Simulation summary

r2SCAN meta-GGA predicts that H at an interstitial site in amorphous In-Ga-Zn oxide (In:Ga:Zn = 1:1:4 at. ratio) (156-atom sample no. 1, Fermi level at the conduction band minimum, against ½H2) (remark: a learned potential made the glass; not checked against measurements; the trap may ionise in a larger cell) has a formation energy at the most stable site (charge -1, as a hydroxyl beside two trapped electrons) of 0.23 eV.
r2SCAN meta-GGA gives an O atom (bonded to 1 In and 2 Zn; 3.18 Å from the defect) at interstitial H (charge +1; as a hydroxyl; nearest metals Zn at 2.5 Å, In at 2.6 Å, In at 2.7 Å, In at 3.1 Å and Ga at 3.2 Å) in amorphous In-Ga-Zn-O (In:Ga:Zn = 5:1:6) (remark: not checked against measurements; a learned potential made the glass; without the cell's charged background, about 0.2 eV higher per unit of positive charge; with the core hole its sign may differ) an initial-state O 1s binding-energy shift (relative to its element's mean in the defect-free film) of -0.27 eV and an initial-state O 1s binding-energy shift (relative to the same atom without the defect) of 0.14 eV.
ωB97X-D3(BJ) gives gaseous Co(NMe2)⁻ (quartet, anion of: (dimethylamido)cobalt) a Co-N distance of 1.901 Å.
r²SCAN+rVV10 predicts that wurtzite AlN with Li on 16.7% of the cation sites and Ta on 16.7% of the cation sites (stress-free, one quasi-random Al32Li8Ta8N48 cell) has a volume per cation site of 21.74 Å³, a c/a ratio of 1.505 and a mean internal parameter u of 0.4007.
transition-state theory on rev-vdW-DF2//r²SCAN+rVV10 predicts that the reaction O-H* + Hf(NMe2)4 → O-Hf(NMe2)3* + HNMe2 (Hf(NMe2)4 = tetrakis(dimethylamido)hafnium) at a full inhibitor layer of acetic acid (bound by AcOH + OH* → C2H3O2* + H2O; 5.4 per nm²) on amorphous Al2O3 with 7.2 OH per nm² (1.11 nm² cell, gas at 10 Pa) (remark: not checked against measurements; a surface atom is drawn up, over an unknown barrier; one patch of a glass that a learned potential made; the reference layer relaxed to a lower form; the slab has a lower form; with estimated vibrations) has a log10 of the reverse rate constant in s⁻¹ (250 °C) of 8.1.
PBEsol + Boltzmann transport predicts that ScNi2Si2 (space group I4/mmm) (remark: the same calculation in r2SCAN missed its lab check) has a phonon-limited resistivity at 373 K (along a) of 25.6 μΩ cm, a phonon-limited resistivity at 373 K (along c) of 13.7 μΩ cm and a phonon-limited resistivity at 373 K (averaged over directions) of 19.9 μΩ cm.
r2SCAN meta-GGA predicts that SiGe (F-43m) with Al on 1.56% of the Ge sites (3.7×10²⁰ cm⁻³) (ordered alloy, periodic array of neutral dopants, at the undoped r2SCAN lattice, no spin-orbit coupling) (remark: not checked against measurements) has a Fermi level below the valence band edge (undoped host with as many holes in jellium) of 0.190 eV.
RPBE//r²SCAN+rVV10 gives the reaction SiH2(g) + CH3* → CH2(SiH3)* (insertion in a surface bond) at a surface C atom on otherwise H-covered 4H-SiC(0001̄) (a neighbouring C bears H, 0.98 nm² cell) (remark: not checked against measurements; a structure isn't fully relaxed) an adsorption energy before reaction (negative if bound) of -0.16 eV and a reaction energy (from the separated reactants to the product) of -1.81 eV.
rev-vdW-DF2//r²SCAN+rVV10 predicts that a neutral P atom on Si's site in hydrogen-passivated silicon (111) surface (1.15 nm² cell) (remark: r2SCAN+rVV10 missed its lab check) has a segregation energy from the eighth atomic layer to the top atomic layer (negative if favourable) of 0.18 eV, a segregation energy from the eighth atomic layer to the second atomic layer (negative if favourable) of -0.02 eV, a segregation energy from the eighth atomic layer to the third atomic layer (negative if favourable) of 0.02 eV, a segregation energy from the eighth atomic layer to the fourth atomic layer (negative if favourable) of 0.02 eV and a segregation energy from the eighth atomic layer to the top atomic layer, with that site's H gone to the gas as ½ H2 (negative if favourable) of -0.53 eV.
r2SCAN meta-GGA gives a lanthanum–oxygen divacancy (V_La–V_O) in A-lanthana (charge -1, on the O site with 4 La at 2.37 to 2.45 Å) a Bader charge of O (mean over 2 atoms 2.9 Å from the defect's centre) of -1.42 e, a Bader charge of La (mean over 2 atoms 3.1 Å from the defect's centre) of 2.06 e, a Bader charge of O (mean over 3 atoms 3.2 Å from the defect's centre) of -1.34 e, a Bader charge of La (one atom 3.3 Å from the defect's centre) of 2.05 e, a Bader charge of O (mean over 2 atoms 3.4 Å from the defect's centre) of -1.39 e and a Bader charge of La (one atom 3.4 Å from the defect's centre) of 2.10 e.
r²SCAN-D4//ωB97X-D3(BJ) gives the reactant complex of the gas-phase reaction Hf(N(CH3)2)3Cp + Si(NH2)4 → Hf(NHSi(NH2)3)(N(CH3)2)2Cp + HN(CH3)2 (singlet; second reactant: a molecular model of an amino group; surface modeled: silicon nitride) (remark: not checked against measurements) an enthalpy at 298 K relative to the separated reactants of -29.4 kJ/mol.
LDA on r²SCAN+rVV10 geometries predicts that an unsupported 8-cation-layer ZrO₂ (011) slab cleaved from the centrosymmetric orthorhombic Pbcn phase (indexed on a 5.0 × 5.6 × 5.2 Å cell, with 3 H2O taken up on each face per 38 Å² cell) (remark: not checked against measurements; the Pbcn crystal isn't quite a minimum) has an energy relative to the bulk monoclinic (P21/c) phase and free H2O at 0 K of 62.8 meV per cation.
scalar-relativistic PBE0 gives a homonuclear pair of neutral gallium atoms in isolation (lowest electronic state found, relative to the separate atoms) (remark: not checked against measurements) an interaction energy (1.2 Å apart) of 39.66 eV, an interaction energy (1.3 Å apart) of 25.26 eV, an interaction energy (1.4 Å apart) of 16.10 eV, an interaction energy (1.5 Å apart) of 10.10 eV, an interaction energy (1.6 Å apart) of 6.119 eV and an interaction energy (1.8 Å apart) of 1.651 eV.
optB88-vdW//r²SCAN+rVV10 gives the reaction MoCl5 → MoCl5* (between the inhibitors) at a full inhibitor layer of butylamine (bound by BuNH2 → C4H10N* + ½ H2; 5.9 per nm²) on clean Mo(110) (1.54 nm² cell) (remark: not checked against measurements; the inhibitors move aside, over an unknown barrier; the top may be a constrained point on the way into the layer) a transition-state energy (relative to the separated reactants) of 0.89 eV.
transition-state theory on r²SCAN+rVV10 (no better than guessing on published processes) predicts that the initial uptake of RuO4 after the inhibitor trichloro(propyl)silane (100 Pa; a full layer wherever it stays) on uncovered TiN(100) compared with amorphous SiO₂ having an OH density of 4.1 nm⁻² (precursor at 10 Pa) (remark: this method missed its lab check on sticking probabilities; first steps on ideal surfaces, not a film's selectivity; one patch of a glass that a learned potential made; the limits are for a further step that takes 1 s or no time; the slab has a lower form; this approach missed its lab check on selectivity; uptake on TiN(100) may be too high) has a lower limit of log10 of the uptake rate on TiN(100) over that on SiO2 (250 °C) of 10.0, a lower limit of log10 of the uptake rate on TiN(100) over that on SiO2 (350 °C) of 9.1, a upper limit of log10 of the uptake rate on TiN(100) over that on SiO2 (250 °C) of 22.0 and a upper limit of log10 of the uptake rate on TiN(100) over that on SiO2 (350 °C) of 21.1.
DD-RSH-CAM predicts that molybdenum replacing zinc (Mo_Zn) in B4 zinc oxide has a zero phonon line (electron capture at charge +3) of 2.01 eV, a relaxation energy (electron capture at charge +3) of 1.01 eV, a mean phonon energy (electron capture at charge +3) of 88 meV, a classical barrier to nonradiative capture (electron capture at charge +3) of 0.24 eV, an emission peak if radiative (electron capture at charge +3) of 0.99 eV and an emission width at 300 K (electron capture at charge +3) of 0.73 eV.
r²SCAN+rVV10 + harmonic transition-state theory on rescaled rev-vdW-DF2 geometries and vibrations gives outward hydrogen transport at the TiSi₂(111) surface (C54 phase, Si termination) (axes a < b < c, 1.5 H atoms/nm², from its most stable site up to 2.15 Å deep to that on the surface, no tunneling) (remark: not checked against measurements; the clean surface is partly reconstructed; almost no barrier, so only a formal rate) a log10 of the rate constant in s⁻¹ (200 °C) of 12.9, a log10 of the rate constant in s⁻¹ (300 °C) of 12.9 and a log10 of the rate constant in s⁻¹ (400 °C) of 12.9.
ωB97X-D3(BJ) gives the gas-phase insertion InF3 + SiCl2 → In(SiCl2F)F2 a Hirshfeld charge on the In in the product of 0.69 e and a Hirshfeld charge on the Si in the product of 0.32 e.
optB88-vdW//rev-vdW-DF2 predicts that CH₂NCCH on the (101̄1) surface of ruthenium (remark: the same calculation in rev-vdW-DF2 missed its lab check) has an adsorption energy (negative if bound) of -4.37 eV and a formation energy (against CH4(g), NH3(g) and H2(g)) of 2.75 eV.
scalar-relativistic ωB97M-V predicts that an isolated pair of neutral Al and Nb atoms (lowest electronic state found, spin-unrestricted) (remark: unlike r2SCAN's) has a net number of unpaired spins (2 Å apart) of 4.
ωB97M(2)//PBE0-D3(BJ) gives the gas-phase reaction Y(NMe2)3 + NH3 → Y(NH2)(NMe2)2 + HNMe2 (remark: not checked against measurements) a reaction enthalpy at 298 K of -2.9 kJ/mol.
HSE06 hybrid DFT predicts that a regular Si-O bond near the interface of orthorhombic Hf0.5Zr0.5O2(100) on amorphous SiO2 (0.6 Å into the amorphous SiO2 from interface 1, total charge 0, reaction: among the atoms of Si-O + H2O, a step that breaks Hf-O, Hf-O and O-H and forms Hf-O and O-H) (remark: one path at one site in one model; not checked against measurements) has a reaction energy (final less initial state) of 1.48 eV.
binary-encounter-Bethe (BEB) theory on Hartree-Fock orbitals with an ωB97M-V threshold gives gaseous GaCl3(OH2) (name: aquatrichlorogallium) (remark: not checked against measurements) an electron-impact ionization rate coefficient (Maxwellian electrons, kT = 2 eV) of 2e-16 m³/s, an electron-impact ionization rate coefficient (Maxwellian electrons, kT = 3 eV) of 2.1e-15 m³/s, an electron-impact ionization rate coefficient (Maxwellian electrons, kT = 5 eV) of 1.6e-14 m³/s and an electron-impact ionization rate coefficient (Maxwellian electrons, kT = 10 eV) of 9e-14 m³/s.
r²SCAN+rVV10 predicts that the band of the Si-H stretch of SiH bonded to Ge and two Si (one mode per cell) at the reacting site after the step Cl* + H* → HCl(g) (with one atom from each of two neighbouring top atoms that aren't dimerised (SiH-Cl and GeH-H); each site atom also has an outer H) on Si(001)-(2×1) slab with the remaining surface sites passivated by hydrogen (2.4 nm² cell) (remark: the product may have lower forms) has a harmonic wavenumber of 2159 cm-1, an anharmonic wavenumber (Morse estimate) of 2078 cm-1 and a harmonic wavenumber with D in place of H of 1553 cm-1.